DFT results

We ran HSE on LiO6SnWY [P21, No. 4] and found that its calculated band gap is 2.65 eV.